First-principles data

According to r²SCAN molecular dynamics, the recoil ejection of Cu from the surface of bare Cu(110) surface (kick 50° from the outward normal at a random open azimuth to the Cu atom, which has 7 Cu-Cu bonds to the surface and is outermost, 0.72 nm² cell at 0 K, one trajectory after a recoil of 10.89 eV) (remark: may be off, as the trajectory didn't conserve energy well) has a kinetic energy of the Cu along the normal (at 134.02 fs) of 0.63 eV and a kinetic energy of the Cu along the normal (at 173.85 fs) of 0.42 eV.